Simulation summary

According to HSE06@PBE, Ca4SeTe3 [#115] has a calculated bandgap energy of 3.3 eV.
According to DFT (LDA), InAlO3 [#12] has a calculated bandgap energy of 2.1 eV.